| formula | space group | functional | formation energy from the elements [eV atom⁻¹] |
|---|---|---|---|
| Mg4PtPdGe2 | P-6m2 | r2SCAN+SOC | -0.5 |
| ordered LaZnAl2Si0.5Ge0.5 | Amm2, no. 38 | r²SCAN | -0.5 |